Q: What does PBEsol give for YLaLiC3O9F [P3m1, no. 156]?
A: The arithmetic mean of the Voigt and Reuss shear moduli is 39.70 GPa, the VRH-averaged elastic modulus E is 105.6 GPa, the Γ-point frequency of the computational cell's topmost phonon branch is 1490 cm⁻¹, the Poisson's ratio (Voigt–Reuss–Hill average) is 0.329, the speed of sound (longitudinal, polycrystalline) is 6.169 km s⁻¹ and the transverse elastic wave velocity in the polycrystal is 3.111 km s⁻¹.

Task: estimate the r²SCAN result for rhombohedral FeLaO3 (+2.4% (0001) biaxial strain).
Answer: strain perpendicular to the (0001) plane -1.621 %

Q: What does MACE-MPA-0 (machine-learned potential) give for GaRuSr [P4/nmm, no. 129]?
A: The lowest zone-centre optic mode frequency (negative when imaginary) is 86.28 cm⁻¹.

Task: estimate the r²SCAN result for ordered Ge0.25Si0.75 [P-6m2, no. 187] (ε_biax = -3% in the (0001) plane, all other strains zero).
Answer: mean nearest-neighbor separation 2.320 Å, smallest first-neighbour distance of silicon 2.310 Å and longest Si bond length in the first coordination shell 2.383 Å

Q: What does HSE06 give for AlNiGe [F-43m, no. 216] (under 8 GPa) (remark: without LO-TO splitting)?
A: The highest optical phonon frequency at Γ is 321 cm⁻¹.

Task: estimate the HSE06 result for Cu2Sr [P6/mmm, no. 191] (remark: without LO-TO splitting).
Answer: highest optical phonon frequency at Γ 168 cm⁻¹

Task: estimate the r²SCAN result for ordered Sr2AsCl0.5Br0.5 [P2/m, no. 10] (-1% (100) biaxial strain).
Answer: elastic strain energy 1.410 meV/atom and mean in-plane stress σ∥ (positive = tensile) -0.706 GPa

Task: estimate the PBEsol result for ordered K2Si0.5Ge0.5P2 [I222, no. 23] (uniaxial strain ε = +2% along [001]).
Answer: volume per atom 27.5 Å^3/atom

Q: What does PBEsol give for V3Hf3C2N4 [P3m1, no. 156]?
A: The lowest zone-centre optic mode frequency (negative when imaginary) is 74.84 cm⁻¹.

Task: estimate the r²SCAN result for AuPt2Ru [P4/mmm, no. 123].
Answer: a 2.772 Å, c-axis length 8.015 Å, ρ 18.56 g cm⁻³ and mean nearest-neighbor separation 2.708 Å

Q: What does GFN1-xTB (tight binding) give for ordered Ga0.2Al0.8P [I-4, no. 82] (ε_biax = +1.6% in the (001) plane, all other strains zero)?
A: The elastic strain energy is 4.815 meV/atom and the mean in-plane stress σ∥ (positive = tensile) is 2.227 GPa.

Q: What does HSE06 give for PbSnS2 [R-3m, no. 166]?
A: The computed Eg (direct) is 0.241 eV.

Task: estimate the rVV10 result for NiC2N2SeS [Cm, no. 8] (uniaxially strained by +3% along [010], zero transverse strain).
Answer: lowest zone-centre optic mode frequency (negative when imaginary) 99.44 cm⁻¹

Q: What does PBEsol give for MgCaNa2As2 [P-4m2, no. 115] (remark: doubtful)?
A: The mh* (harmonic average over directions) is 2.104 m₀.

Task: estimate the PBEsol result for BaPbF6 [R-3] (+4.5% shear strain between [1-100] and [0001]).
Answer: lowest zone-centre optic mode frequency (negative when imaginary) 76.76 cm⁻¹, average high-frequency dielectric constant 2.781 and mean long-wavelength refractive index 1.667

Q: What does GW (G₀W₀@r²SCAN) give for CsI [Fm-3m]?
A: The computed VBM–CBM gap is 6.27 eV.
Experimentally, CsI (Pm-3m) has a band gap of 6.1 eV (300 K, Tl-activated scintillator).